First-principles data

formula & symmetry & system & measured & method & remark & result \\
\hline
HfTaC2 & P4/mmm & (110) surface, 9.0 Å film & - & GGA-PBE & - & work function 3.44 eV \\
rhombohedral CdMnSSe & R3m, #160 & - & - & GGA-PBEsol & not the ground state & magnetic moment 1.24 μB per atom \\
monoclinic PdNi$_{7}$Ge$_{4}$Si$_{4}$ & Pm, #6 & In atom occupying a Ge lattice site (In$_{\mathrm{Ge}}$) (site 2 of 4), x_In = 12.5% & - & GGA-PBE & - & lattice constant a 5.881 Å; lattice constant b 3.375 Å; lattice constant c 10.92 Å; mean distance from the doped site to its 8 nearest neighbours 2.653 Å; change in volume per atom 1.488 % \\
Li2TaNbO6 & R3 & Pb substituting for Li (site 1 of 2), 1 in 8 & - & GGA-PBEsol & doubtful: it includes the strain energy of another functional's geometry & substitution energy 4.71 eV \\
monoclinic CoNiSi$_{4}$ & C2/m, #12 & (100) surface plane, 6.2 Å thick film & - & DFT-LDA & doubtful: it includes the strain energy of another functional's geometry & surface energy 1.58 J/m² \\
trigonal HgZn$_{2}$SeTe$_{2}$ & P3m1, #156 & neutral Hg antisite on the Te site (Hg$_{\mathrm{Te}}$) (next to 4 Zn), 24-atom supercell, referenced to the pure elements & - & MACE-MPA-0+D3(BJ) (machine-learned potential) & - & formation energy 2.29 eV \\
WMoGeSi3 & P21/m & neutral Si vacancy (next to 2 Ge, 2 Mo, 3 Si and 3 W), 24-atom cell & - & GGA-PBE & - & density of states within about 0.4 eV of the Fermi level 0.383 states/eV per atom \\
monoclinic W$_{2}$MoGe$_{2}$Si$_{4}$ & Cm, #8 & - & - & GGA-PBEsol & - & density of states within about 0.4 eV of the Fermi level 0.171 states/eV per atom \\
zinc-blende ZnS & F$\bar{4}$3m, #216 & - & band gap = 3.54 eV (sphalerite, 298 K) & rev-vdW-DF2 & - & calculated band gap 1.87 eV \\
orthorhombic WP & - & (001) surface plane, 12.5 Å thick film & - & r²SCAN & - & surface energy 2.30 J/m² \\
trigonal InBSb$_{2}$ & P3m1, #156 & (11$\bar{2}$0) surface plane, 8.1 Å thick film & - & GGA-PBEsol & - & electron affinity 4.34 eV \\
tetragonal TiRuGe & P4/nmm, #129 & - & - & PET-MAD-S 1.6 (machine-learned potential) & without LO-TO splitting & highest zone-center phonon 334 cm⁻¹ \\
trigonal ordered Sn$_{0.25}$Si$_{0.75}$ & P3m1, #156 & (11$\bar{2}$0) surface plane, d$_{slab}$ = 6.0 Å, hydrogen termination & - & HSEsol & - & calculated band gap 2.66 eV \\
rhombohedral ordered PbS$_{0.8}$Se$_{0.2}$ & R$\bar{3}$m, #166 & (11$\bar{2}$0) surface plane, 6.3 Å thick film & - & GGA-PBE & - & work function 4.10 eV \\
monoclinic ordered Sn$_{0.75}$Si$_{0.25}$O$_{2}$ & P2, #3 & - & - & SevenNet-0+D3(BJ) (machine-learned potential) & - & formation energy -1.96 eV per atom \\
monoclinic ordered TaW$_{0.5}$Mo$_{0.5}$P$_{2}$ & Cm, #8 & neutral Mo antisite on the Ta site (Mo$_{\mathrm{Ta}}$) (site 1 of 2), periodic cell with 24 atoms & - & r²SCAN & - & mean outward shift of the defect site's first shell of neighbours -0.021 Å; largest shift of a host atom 0.027 Å \\
tetragonal YB$_{4}$ & P4/mbm, #127 & Se atom occupying a B lattice site (Se$_{\mathrm{B}}$) (site 2 of 3), 1-in-32 replacement & - & DFT-LDA & - & substitution energy 7.17 eV \\
InGaSe2 & P-3m1 & sheet, 1 layer & - & DFT-LDA & doubtful & electron affinity 4.38 eV \\
trigonal Ga$_{5}$Al$_{3}$N$_{3}$As$_{5}$ & P3m1, #156 & - & - & SevenNet-0 (machine-learned potential) & - & formation energy -0.26 eV per atom \\
InGa2AlO6 & Cm & neutral In-on-Ga antisite (4-fold site), 30-atom cell & - & GGA-PBE & - & mean outward shift of the defect site's first shell of neighbours 0.161 Å; largest shift of a host atom 0.198 Å \\
monoclinic ordered BiSbSe$_{0.5}$Te$_{2.5}$ & Cm, #8 & two-dimensional crystal, 1 monolayer & - & HSE06@PBE & - & electron affinity 4.19 eV \\
Sr2GaAl2Ge & Pmm2 & neutral Ge vacancy, 24-atom cell & - & optB88-vdW & - & density of states within about 0.4 eV of the Fermi level 0.505 states/eV per atom \\
RuNi & - & (110) slab, parent-cubic {100} orientation, thickness of about 9 Å, with replacement of the outermost ruthenium by tungsten & - & GGA-PBE & - & density of states within about 0.2 eV of the Fermi level 1.318 states/eV per atom \\
monoclinic ZrSnS$_{4}$ & P2/m, #10 & - & - & PBE+D3(BJ) & - & bulk modulus 35 GPa \\
Nb2CS2 & R-3m & sheet, 1 layer & - & PET-OMat-S (machine-learned potential) & doubtful: it includes the strain energy of another functional's geometry & formation energy -0.88 eV per atom \\
rhombohedral GaBNSb & R3m, #160 & - & - & DFT-LDA & doubtful: it includes the strain energy of another functional's geometry & formation energy -0.07 eV per atom \\
monoclinic MgSiO$_{3}$ & C2/m, #12 & (100) surface plane, 18.9 Å thick film & - & GGA-PBE & - & surface energy 0.12 J/m² \\
lithium-intercalated graphite (LiC$_{6}$) & - & - & - & SevenNet-l3i5 (machine-learned potential) & - & volume 8.6 Å³ per atom \\
hexagonal HfSiC$_{2}$ & P6$_{3}$mc, #186 & neutral interstitial H (H$_{\mathrm{i}}$), biaxially strained by +0.8% in the (0001) plane (ordered-cell indices), supercell of 32 atoms, chemical potentials of the pure elements & - & GGA-PBE & doubtful: it includes the strain energy of another functional's geometry & formation energy 1.03 eV \\
B1 HfN & - & (001) surface plane, 11.3 Å thick film & HfN (Fm-3m): work function = 3.7 eV & GGA-PBE & - & work function 2.25 eV \\
trigonal ordered WS$_{0.5}$Se$_{1.5}$ & P3m1, #156 & neutral vacancy on the Se sublattice (V$_{\mathrm{Se}}$) (site 3 of 3), 24-atom supercell, referenced to the pure elements & - & MACE-MPA-0 (machine-learned potential) & doubtful: it includes the strain energy of another functional's geometry & formation energy 2.11 eV \\
NaYAgIn & - & (110) slab, ~8 Å thick, outermost In replaced by Cd & - & GGA-PBEsol & - & density of states within about 0.2 eV of the Fermi level 0.803 states/eV per atom \\